Q: What does B3LYP give for Al4PSb2As (Pmm2) (at 8 GPa)?
A: The computed smallest direct gap is 1.871 eV.

Task: estimate the GGA-PBEsol result for Ag3Sb (Pmm2).
Answer: density of states within about 0.2 eV of the Fermi level 0.275 states/eV per atom and mean Fermi velocity 9.295 10⁵ m/s